Computed values

| crystal | symmetry | functional | net magnetization [μ_B/atom] |
|---|---|---|---|
| Ga5OsRu2Co4 | No. 123 | DFT (r2SCAN) | 0.01 |